Calculations on the band of the C-H stretch of CH bonded to two C and Mg (5 modes per cell) at the reacting site after the step O-SiMe3* + MgCp2 → O-Mg(C5H5)* + Si(C5H5)Me3 (earlier: SiMe3(NMe2) binds at O-H and loses NMe2 as HNMe2) on hydroxylated α-cristobalite SiO2(101) (single silanols, 4.9 OH/nm²) (1.6 nm² per periodic cell) with PBEsol (remark: such values missed their lab check in r2SCAN+rVV10; the product may have lower forms) yield a harmonic vibrational frequency (intensity-weighted average) of 3129 1/cm.